{"compound": "Al2PAs", "space_group": "Cm, No. 8", "method": "LDA", "remark": "doubtful", "electron effective mass [m_e]": 0.32}
{"compound": "Pb2TiSnO6", "space_group": "Amm2, No. 38", "system": "strained +4.5% in shear between [001] and [010]", "method": "PBEsol+U", "electron effective mass [m_e]": 0.42}
{"compound": "Cd5SnS5Se", "space_group": "P3m1, No. 156", "system": "at 0.5 GPa", "method": "r2SCAN+rVV10", "electron effective mass [m_e]": 0.26}
{"compound": "In2ScAl2N5", "space_group": "R3m, No. 160", "method": "LDA", "electron effective mass [m_e]": 0.22}
{"compound": "hafnium germanate (HfGeO4)", "space_group": "Cmmm, No. 65", "method": "WC", "electron effective mass [m_e]": 0.32}
{"compound": "CaHgPbSe3", "space_group": "P-6", "method": "PBE", "remark": "doubtful: the gap is so narrow that the bands may be inverted", "electron effective mass [m_e]": 0.85}
{"compound": "cesium thallium trichloride (CsTlCl3)", "space_group": "Fm-3m, No. 225", "system": "-1% axial strain in the [110] direction", "method": "LDA", "remark": "doubtful", "electron effective mass [m_e]": 0.28}
{"compound": "Bi4Se3Te3", "space_group": "Pm", "system": "+1.5% biaxial strain in the (001) plane, other dimensions held", "method": "PBE+D3(BJ)", "remark": "doubtful: the k-points may have missed a band edge, or a crossing of bands", "electron effective mass [m_e]": 0.14}
{"compound": "Na2TaNbO6", "space_group": "Fm-3m, No. 225", "method": "revTPSS", "electron effective mass [m_e]": 0.40}
{"compound": "Rb3PBr6", "space_group": "Fm-3m, No. 225", "method": "vdW-DF-cx", "electron effective mass [m_e]": 0.47}
{"compound": "ilmenite NaBiO3", "space_group": "R-3", "method": "GLLB-SC", "electron effective mass [m_e]": 0.52}
{"compound": "GeSiN2O", "space_group": "Cc, No. 9", "system": "+2% strain along [010], no Poisson relaxation", "method": "GLLB-SC", "electron effective mass [m_e]": 0.44}
{"compound": "InGaScAlO6", "space_group": "Cm, No. 8", "system": "+1.2% biaxial strain parallel to (001)", "method": "r²SCAN", "electron effective mass [m_e]": 0.36}
{"compound": "La3YO6", "space_group": "Cm, No. 8", "system": "-1% biaxial strain parallel to (001)", "method": "PBEsol", "electron effective mass [m_e]": 1.22}
{"compound": "K2SnGeCl6", "space_group": "Pm", "method": "LDA", "electron effective mass [m_e]": 0.83}
{"compound": "La4O4SSe", "space_group": "P2/m, No. 10", "method": "PBE", "electron effective mass [m_e]": 0.98}